YAuZn2 in Cmcm
functional: DFT (r2SCAN)
⟨V_Bader⟩(Y): 15.8 Å^3
⟨V_Bader⟩(Au): 25.8 Å^3
⟨V_Bader⟩(Zn): 16.8 Å^3